Calculated properties

| formula | case | method | remark | ΔG° at 25 °C [kJ mol⁻¹] |
|---|---|---|---|---|
| the aqueous conversion of [Ti(C6H5O)(OH)3(H2O)] (trigonal bipyramidal, singlet, ligand bound by 1 phenolic O) to [Ti(C6H5O)(OH)3(H2O)2] (octahedral, singlet, ligand bound by 1 phenolic O) | balanced by liquid water; ligand, in any protonation state: phenolate | ωB97M-V/SMD//B3LYP-D4 with 12 explicit outer waters and a learned potential's vibrations | not checked against measurements; unsure by about 10 kJ/mol | 27.0 |
| aqueous conversion of [CeF2(OH)(H2O)3] (octahedral, doublet) to [CeF2(OH)(H2O)5] (dodecahedral, doublet) | atom balance closed with H2O(liq) | ωB97M-V/SMD//B3LYP-D4 with 12 explicit outer waters and a learned potential's vibrations | not checked against measurements; unsure by about 10 kJ/mol | 7.0 |
| aqueous conversion of [Hg(NH3)(OH)(H2O)2]⁺ (distorted seesaw, singlet) to [Hg(NH3)(OH)]⁺ (linear, singlet) | atom balance closed with H2O(liq) | LC-ωPBE-D3(BJ)/SMD//B3LYP-D4 with no outer waters | not checked against measurements | -13.0 |
| aqueous conversion of [W(OH)3(H2O)3]⁺ (distorted octahedral, triplet) to [WO(OH)(H2O)4]⁺ (octahedral, singlet) | atom balance closed with H2O(liq) | ωB97M-V/SMD//B3LYP-D4 with no outer waters | not checked against measurements | 25.6 |
| aqueous conversion of [Zn(H3SiO4)2(H2O)3] (trigonal bipyramidal, singlet, ligand bound by 2 O, protonated at O ×6) to [Zn(H3SiO4)2(H2O)2] (tetrahedral, singlet, ligand bound by 2 O, protonated at O ×6) | balanced by liquid water; ligand, in any protonation state: silicate | LC-ωPBE-D3(BJ)/SMD//B3LYP-D4 with no outer waters | not checked against measurements | -5.8 |
| the aqueous conversion of [Mn(NH2OH)2(H2O)4]²⁺ (octahedral, sextet, ligand bound by 1 O on N and 1 amine N, protonated at O on N and amine N) to [Mn(NH2OH)2(H2O)4]²⁺ (octahedral, sextet, ligand bound by 2 O on N, protonated at amine N ×2) | ligand, in any protonation state: hydroxylamine | PBE0-D3(BJ)/SMD//B3LYP-D4 with no outer waters | not checked against measurements | 10.4 |
| aqueous conversion of [Fe(C2H3O2)(H2O)5]⁺ (octahedral, quintet, ligand bound by 1 carboxyl O) to [Fe(C2H3O2)(H2O)4]⁺ (octahedral, quintet, ligand bound by 2 carboxyl O) | balanced by liquid water; ligand, in any protonation state: acetate | ωB97M-V/SMD//B3LYP-D4 with 12 explicit outer waters and a learned potential's vibrations | not checked against measurements; unsure by about 10 kJ/mol | 3.0 |
| aqueous conversion of [PbCl(H2O)3]⁺ (distorted seesaw, singlet) to [PbCl(H2O)2]⁺ (trigonal pyramidal, singlet) | atom balance closed with H2O(liq) | r2SCAN-D4/SMD//B3LYP-D4 with no outer waters | not checked against measurements | 1.5 |
| aqueous conversion of [Hf(HPO4)(H2O)6]²⁺ (dodecahedral, singlet, ligand bound by 2 phosphoryl O, protonated at phosphoryl O) to [Hf(H2PO4)(OH)(H2O)5]²⁺ (pentagonal bipyramidal, singlet, ligand bound by 1 phosphoryl O, protonated at phosphoryl O ×2) | balanced by liquid water; ligand, in any protonation state: phosphate | LC-ωPBE-D3(BJ)/SMD//B3LYP-D4 with no outer waters | not checked against measurements | 0.1 |
| aqueous conversion of [Fe(C2H4NO2)2(H2O)2]⁺ (octahedral, sextet, ligand bound by 2 amine N and 2 carboxyl O) to [Fe(C2H4NO2)(C2H5NO2)(OH)(H2O)2]⁺ (octahedral, sextet, ligand bound by 1 amine N and 2 carboxyl O, protonated at amine N) | balanced by liquid water; ligand, in any protonation state: glycinate | ωB97M-V/SMD//B3LYP-D4 with 12 explicit outer waters and a learned potential's vibrations | not checked against measurements; unsure by about 10 kJ/mol | 13.0 |
| aqueous conversion of [YCl2(H2O)6]⁺ (dodecahedral, singlet) to [YCl2(H2O)4]⁺ (octahedral, singlet) | atom balance closed with H2O(liq) | LC-ωPBE-D3(BJ)/SMD//B3LYP-D4 with no outer waters | not checked against measurements | 4.2 |
| aqueous conversion of [Hf(CH3O3S)(OH)3(H2O)2] (distorted octahedral, singlet, ligand bound by 1 sulfuryl O) to [Hf(CH3O3S)(OH)3(H2O)3] (capped octahedral, singlet, ligand bound by 1 sulfuryl O) | balanced by liquid water; ligand, in any protonation state: methanesulfonate | ωB97M-V/SMD//B3LYP-D4 with no outer waters | not checked against measurements | 22.2 |
| the aqueous conversion of [Ti(C4H3O5)(OH)(H2O)2] (distorted octahedral, singlet, ligand bound by 1 alcohol O and 2 carboxyl O) to [Ti(C4H5O5)(OH)3] (octahedral, singlet, ligand bound by 1 alcohol OH and 2 carboxyl O, protonated at carboxyl O and coordinated alcohol O) | balanced by liquid water; ligand, in any protonation state: L-malate | ωB97M-V/SMD//B3LYP-D4 with no outer waters | not checked against measurements | 9.7 |
| aqueous conversion of [Cu(H2PO4)(H2O)3] (roughly tetrahedral, singlet, ligand bound by 1 phosphoryl O, protonated at phosphoryl O ×2) to [Cu(H2PO4)(H2O)2] (T-shaped, singlet, ligand bound by 1 phosphoryl O, protonated at phosphoryl O ×2) | balanced by liquid water; ligand, in any protonation state: phosphate | PBE0-D3(BJ)/SMD//B3LYP-D4 with no outer waters | not checked against measurements | -13.8 |
| aqueous conversion of [Ru(OH)5(H2O)]⁻ (octahedral, triplet) to [Ru(OH)5]⁻ (trigonal bipyramidal, singlet) | atom balance closed with H2O(liq) | ωB97M-V/SMD//B3LYP-D4 with no outer waters | not checked against measurements | 14.1 |
| aqueous conversion of [CdCl3(H2O)3]⁻ (distorted octahedral, singlet) to [CdCl3(H2O)]⁻ (tetrahedral, singlet) | atom balance closed with H2O(liq) | r2SCAN-D4/SMD//B3LYP-D4 with no outer waters | not checked against measurements | -18.7 |